DFT results

We ran PBE+D3(BJ) on a sheet of β-PbO in Pbcm (number of layers: 2) and found that its cleavage energy is 0.4 J/m2.
When a sheet of rhombohedral Bi2SSe2 in R-3m (layer number N = 1) is calculated with PBE+D3, the cleavage energy is 0.4 J/m2.
We ran PBE+D3(BJ) on a sheet of tetragonal CuSnO2 in P4mm (number of layers: 3) and found that its cleavage energy is 0.4 J/m2.
We ran DFT (LDA) on a sheet of TlGaGe2Te2 in R3m (2 layers) and found that its cleavage energy is 0.2 J/m2.
When a sheet of trigonal Sc2Ge2S5 in P-3m1 (layer number N = 1) is calculated with rev-vdW-DF2, the cleavage energy is 0.3 J/m2.
We ran PBE+D3(BJ) on a sheet of rhombohedral ScSbSeTe2 in R3m (number of layers: 2) and found that its cleavage energy is 0.7 J/m2.
When a sheet of SbBr3 in C2/m (1 layer) is calculated with PBE+D3(BJ), the cleavage energy is 0.2 J/m2.
When a sheet of orthorhombic Sb2Se3 in Pnma (layer number N = 1) is calculated with PBE+D3(BJ), the cleavage energy is 0.5 J/m2.
When a sheet of monoclinic HgPBr in Cm (layer number N = 1) is calculated with PBE+D3(BJ), the cleavage energy is 0.4 J/m2.
When a sheet of tetragonal Fe2AsI in P4mm (layer number N = 1) is calculated with rev-vdW-DF2, the cleavage energy is 0.6 J/m2.
When a sheet of monoclinic BiSb3Te6 in Pm (number of layers: 2) is calculated with PET-OMat-S+D3(BJ) (machine-learned potential), the cleavage energy is 0.4 J/m2.
When a sheet of rhombohedral Bi2S3 in R-3m (layer number N = 1) is calculated with PET-OMat-S+D3(BJ) (machine-learned potential), the cleavage energy is 0.3 J/m2.